First-principles data

Formula	System	Functional	Remark	Result
gaseous HfCp2(OMe)2	name: bis(cyclopentadienyl)dimethoxohafnium	r2SCAN-D4//ωB97X-D3(BJ)	not checked against measurements	IP_vert 7.60 eV; ionization energy (adiabatic) 7.23 eV
gaseous Mo(allyl)(CO)	name: (allyl)(carbonyl)molybdenum	PBE0-D3(BJ)//ωB97X-D3(BJ)	not checked against measurements; a ground state's spin is unsure	IP_vert 6.73 eV; ionization energy (adiabatic) 6.51 eV; EA_vert 0.88 eV; electron affinity (adiabatic) 0.93 eV; VDE of the anion 0.94 eV
gaseous SnCl2(CO)	name: carbonyldichlorotin	r2SCAN-D4//ωB97X-D3(BJ)	not checked against measurements	IP_vert 9.65 eV; ionization energy (adiabatic) 9.28 eV; EA_vert 0.83 eV; EA_ad (anion is a loosely bound fragment complex) 1.57 eV; vertical photodetachment energy of the anion (loosely associated fragments) 1.84 eV
gaseous GaCl3(NH3)	name: amminetrichlorogallium	r2SCAN-D4//ωB97X-D3(BJ)	not checked against measurements	IP_vert 10.25 eV; ionization energy (adiabatic) 10.00 eV; EA_vert 0.25 eV; EA_ad (anion is a loosely bound fragment complex) 0.97 eV; vertical photodetachment energy of the anion (loosely associated fragments) 3.52 eV
gaseous [AlF3]2	name: aluminium trifluoride dimer	r2SCAN-D4//ωB97X-D3(BJ)	this method's mean absolute error is over its lab check's limit	IP_vert 13.27 eV
gaseous AlMe	name: methylaluminium	CCSD(T)//ωB97X-D3(BJ)	-	IP_vert 7.88 eV; ionization energy (adiabatic) 7.85 eV
gaseous SnMe3(SiH3)	name: trimethyl(silyl)tin	PBE0-D3(BJ)//ωB97X-D3(BJ)	not checked against measurements	IP_vert 9.03 eV; ionization energy (adiabatic) 8.19 eV
gaseous MoO2(NH2)	name: amidodioxomolybdenum	B2GP-PLYP-D3(BJ)//ωB97X-D3(BJ)	not checked against measurements	IP_vert 8.49 eV; ionization energy (adiabatic) 8.26 eV; EA_vert 1.31 eV; electron affinity (adiabatic) 1.53 eV; VDE of the anion 1.53 eV
gaseous SiOFBr	name: bromofluorooxosilicon	PBE0-D3(BJ)//ωB97X-D3(BJ)	-	IP_vert 11.24 eV; ionization energy (adiabatic) 10.76 eV
gaseous SiH(SH)	name: hydrido(sulfanyl)silicon	r2SCAN-D4//ωB97X-D3(BJ)	not checked against measurements	IP_vert 8.96 eV; ionization energy (adiabatic) 8.60 eV; EA_vert 0.80 eV; electron affinity (adiabatic) 0.99 eV; VDE of the anion 1.06 eV
gaseous CHCl2Br	name: bromodichloromethane	B2GP-PLYP-D3(BJ)//ωB97X-D3(BJ)	-	IP_vert 10.84 eV; ionization energy (adiabatic) 10.51 eV
gaseous Hf(SiMe3)(OMe)3	name: trimethoxo(trimethylsilyl)hafnium	ωB97M-V//ωB97X-D3(BJ)	not checked against measurements	IP_vert 7.75 eV; ionization energy (adiabatic) 7.04 eV
gaseous SeH(NEtMe)	name: (ethylmethylamido)hydridoselenium	PBE0-D3(BJ)//ωB97X-D3(BJ)	not checked against measurements	IP_vert 8.69 eV; EA_ad (anion is a loosely bound fragment complex) 0.58 eV; vertical photodetachment energy of the anion (loosely associated fragments) 2.52 eV
gaseous BMe(OMe)	name: methoxo(methyl)boron	PBE0-D3(BJ)//ωB97X-D3(BJ)	not checked against measurements	IP_vert 7.47 eV; ionization energy (adiabatic) 5.80 eV; electron affinity (adiabatic) 0.01 eV; VDE of the anion 0.26 eV
gaseous TaClBr2	name: dibromochlorotantalum	ωB97M-V//ωB97X-D3(BJ)	not checked against measurements; a ground state's spin is unsure	IP_vert 7.67 eV; ionization energy (adiabatic) 7.40 eV; EA_vert 1.39 eV; electron affinity (adiabatic) 1.61 eV
gaseous GaMe(PH3)	name: methyl(phosphine)gallium	ωB97M-V//ωB97X-D3(BJ)	not checked against measurements	IP_vert 7.40 eV; ionization energy (adiabatic) 7.01 eV